Calculated properties

Crystal; Space group; System; Method; Computed band gap [eV]
Ag3Ga2; -; (0001) film, about 11 Å thick, with Al for the outermost Ga; HSE06; 0.00
BaSr5Ti4O14 (barium strontium titanium oxide); Cmmm, No. 65; -; GW (G0W0@r2SCAN); 3.63